* tungstenite (WS2) [P63/mmc, #194], Rh_W center, at the chemical-potential limit giving the lowest formation energy, Δμ(Rh) = -1.17 eV, Δμ(W) = -2.15 eV (elemental references): r2SCAN+rVV10 with HSE06 band edges (remark: not checked against measurements) formation energy in the +1 charge state with the Fermi level at the valence band maximum 2.63 eV, formation energy in the 0 charge state with the Fermi level at the valence band maximum 2.82 eV, formation energy in the -1 charge state with the Fermi level at the valence band maximum 3.61 eV, formation energy with the Fermi level at midgap 2.82 eV
* SiC [P63mc], 4H polytype, in tension along [10-10], other stresses relaxed: r2SCAN true tensile stress at 15% strain 52.3 GPa, true tensile stress at 17.5% strain 53.5 GPa, true tensile stress at 18.8% strain 53.0 GPa, true tensile stress at 20% strain 50.8 GPa
* a-Si3N4 slab terminated by NH2 (4.3 nm⁻²) and NH (4.3 nm⁻²), reaction [C11H19O2]* + Ru(EtCp)2 → EtCp* + [C11H19O2]Ru(EtCp) (Ru(EtCp)2 = bis(ethylcyclopentadienyl)ruthenium) at a full inhibitor layer of 2,2,6,6-tetramethyl-3,5-heptanedione (enol) (bound by Hthd + NH2* → C11H19O2* + NH3; 1.7 per nm²), less one molecule per cell,, 1.16 nm² of surface per supercell: HSE06-D3(BJ)//r2SCAN+rVV10 (remark: not checked against measurements; crowded by its periodic images; from a constrained structure, not a true saddle; its edge-sharing tetrahedra may be unusually reactive; one patch of a glass that a learned potential made; the reference layer relaxed to a lower form; the slab has a lower form) energy barrier with respect to the adsorbed state 7.76 eV
* substrate-free ZrO2 film 16 cation layers thick, cut parallel to the (100) plane of the tetragonal P42/nmc crystal, indices in the a, b, c = 3.6, 3.6, 5.2 Å setting, adsorbate-free: r2SCAN+rVV10 (remark: not checked against measurements) out-of-plane distance between metal-ion layers 7 and 8, numbered from each free surface and averaged over the two 1.731 angstrom, out-of-plane distance between metal-ion layers 8 and 9, numbered from each free surface and averaged over the two 1.854 angstrom
* amorphous Al2O3 with one added La atom, +3 charge state, Fermi level at the middle of the gap, averaged over supercells using the most stable site in each: r2SCAN (remark: not checked against measurements; a learned potential made the glass; the glass settled further in some cells) heat of solution relative to bulk La -2.90 eV, solution energy relative to a free La atom -6.83 eV
* the gas-phase dissociation SnMe3(OMe) → SnMe2(OMe) + CH3: B2GP-PLYP-D3(BJ)//ωB97X-D3(BJ) (remark: not checked against measurements) bond dissociation energy at 0 K 2.87 eV
* C2H3⁻ formation by dissociative electron capture in gaseous PH2(vinyl) with loss of neutral PH2: CCSD(T)//ωB97X-D3(BJ) (remark: not checked against measurements) thermochemical onset at 0 K 2.74 eV
* zinc-blende GeSi [F-43m], Cu on Si's site: G0W0 from r2SCAN + r2SCAN relaxation energies (remark: may be too deep; less sure for a partly filled d or f shell; a charge may not be stable; not converged with the cell's size; not checked against measurements) (1-/2-) defect level above the top of the valence band 1.08 eV
* monoclinic HfO2, Mg_Hf center, each chemical potential set to the energy per atom of the pure element: r2SCAN with HSE06 band edges (remark: not checked against measurements) formation energy with the Fermi level at midgap 4.34 eV, stable charge state q at midgap EF -2 e
* perovskite cell of 8 SrTiO3 units with 1 of its strontium atoms replaced by calcium, SG P1, stress = 0: r2SCAN+rVV10 (remark: not checked against measurements) mean distance between strontium and its coordinating neighbours 2.718 angstrom, min. Sr bond length 2.563 angstrom, ECN of Sr 11.1, max. Sr displacement from ideal site 0.06 angstrom, mean distance between calcium and its coordinating neighbours 2.660 angstrom, min. Ca bond length 2.470 angstrom
* substitutional Zn at a top-layer Si site of the Si-terminated Mo3Si(110) surface: rev-vdW-DF2 (remark: this method missed its lab check on pure metals) substitution energy of Zn for Si relative to bulk Zn and bulk Si 1.07 eV, segregation energy relative to the equivalent site 3.2 Å below the surface (negative if this site is favored) -0.01 eV
* cubic BAs, Ge_B center, each chemical potential set to the energy per atom of the pure element: r2SCAN with HSE06 band edges (remark: not checked against measurements) formation energy with the Fermi level at midgap 2.13 eV, stable charge state q at midgap EF 1 e
* C [Fd-3m, #227], under uniaxial tension along [221], all other stress components relaxed: r2SCAN tensile modulus at low strain 1217 GPa
* SiCl4 adsorbed on hydroxylated tetragonal SrTiO3(001), SrO-terminated, with 3.3 OH bridging two Sr and 3.3 lattice OH per nm², coverage 0.83 per nm², reacted: split into SiCl3 (on O and Sr) and Cl (on Sr), 1 Si-Cl bond opened: RPBE-D3//r2SCAN+rVV10 (remark: not checked against measurements; the real surface's reconstruction is left out; the surface is metastable, as it has a lower form; other products may be lower) reaction energy for chemisorption from the gas, with reaction at the surface (negative = exothermic) -2.93 eV
* dissociation of adsorbed SiF3I into adsorbed SiF3 and adsorbed I on the Ru/Si-terminated (110) surface of CsCl-type RuSi: RPBE//rev-vdW-DF2 (remark: not checked against measurements) ΔrE for separately adsorbed species -1.29 eV
* AlN(10-10), with one NH2 on each top Al and one H on each top N, reaction N-AlMe(OiPr)* + H → N-AlMe(OCMe2)* + H2 (hydrogen abstraction by a radical; following N-H* + AlMe2(OiPr) → N-AlMe(OiPr)* + CH4; the grafted Al is bonded to one N and one NH2 of the surface), 0.93 nm² cell: ωB97M-V//r2SCAN+rVV10 (remark: not checked against measurements; no saddle was found) overall energy barrier including desorption (largest rise from any state to a later one) 0.08 eV
* amorphous oxide of In and Zn in the atomic ratio 1:2, O atom (bonded to 2 In and 1 Zn; 3.78 Å from the defect) at interstitial H (charge +1; as a hydroxyl; nearest metals Zn at 2.5 Å, In at 2.5 Å, In at 2.7 Å, In at 2.7 Å and In at 2.8 Å): r2SCAN (remark: such values missed their lab check; a learned potential made the glass) ¹⁷O quadrupole coupling C_Q (eQV_zz/h) 4.54 MHz, EFG asymmetry parameter η 0.38
* neutral La atom interacting with a neutral Au atom in vacuum, lowest-energy electronic solution found, head-on encounter, energy as ECM: scalar-relativistic CCSD(T) (remark: not checked against measurements) distance of closest approach r0 at E = 1 eV 2.047 angstrom, distance of closest approach r0 at E = 3 eV 1.954 angstrom, distance of closest approach r0 at E = 10 eV 1.766 angstrom, distance of closest approach r0 at E = 30 eV 1.539 angstrom, distance of closest approach r0 at E = 100 eV 1.270 angstrom, distance of closest approach r0 at E = 300 eV 1.031 angstrom
* alpha-quartz SiO2 [P3221], Fe on Si's site, charge +1, spin 3/2, about C2 symmetry, nucleus: O with 2 Si at 1.60 to 1.63 Å, 4.22 Å from the atom with the most spin, mean of 2 alike, the higher in isotropic coupling's size of 2 such: DD-PBE0 on HSE06 geometries ¹⁷O A_iso 1.59 MHz, anisotropic ¹⁷O hyperfine coupling constant b (A∥ = a + 2b) 0.92 MHz, ¹⁷O NQCC -5.56 MHz, integrated spin magnetization in the atom's Voronoi volume -0.014 electrons
* reaction Al(C2H5)(EtCp)* → Al(C2H5)* + (EtCp)* on Al/Ir-terminated IrAl(110): r2SCAN+rVV10//rev-vdW-DF2 (remark: the same calculation in rev-vdW-DF2 missed its lab check) activation energy from the adsorbed reactant 0.48 eV
* a-InGaZnO4 (cooling rate 3 K/ps), Ga atom (with a share of the trapped electrons; neighbours O at 1.86, 1.92 and 1.99 Å; nearest metal In at 2.73 Å; 1.74 Å from the defect) at an O vacancy holding one H (charge -1; as H on metal; the missing O was bonded to 2 In and 1 Ga; nearest metals Ga at 1.7 Å, In at 1.8 Å, In at 2.2 Å, Ga at 3.3 Å and Zn at 3.5 Å): LAK on r2SCAN geometries (remark: such values missed their lab check; a learned potential made the glass; it may ionize in a larger cell; metals trap two of the electrons, and in HSE06 such forms are almost never as stable as charge +1; the sign means little, as η is near 1) ⁷¹Ga quadrupole coupling constant (C_Q) -23.0 MHz, EFG asymmetry parameter η 0.97
* BN [F-43m, #216], P_i center, charge state +3, free-carrier scattering neglected, defect concentration 1 × 10²⁰ cm⁻³: r2SCAN + T-matrix and Boltzmann transport (remark: this method missed its lab check on dopants that give free carriers; the defect's scattering is probably a little low) lattice thermal conductivity κL at 300 K with the defect modeled as a massless force-constant perturbation 320 W/m-K
* loss of one H atom from adsorbed HCOOH to the Rh(111) surface, leaving COOH* and H*, at a CO precoverage of 6.0 per nm², slab area 1.01 × 10⁻¹⁴ cm² per cell: optB88-vdW//rev-vdW-DF2 (remark: not checked against measurements) ΔrE for separately adsorbed species -0.31 eV
* bare α-Al2O3(0001), I atom (bonded to Al of the surface) of reacted HI (split into I (on Al) and H (on O)), coverage 0.73 per nm²: r2SCAN+rVV10 (remark: other products may be lower) I(adsorbate)-Al(surface) bond distance 2.52 angstrom, vertical position with respect to the top non-H surface atom prior to adsorption 3.0 angstrom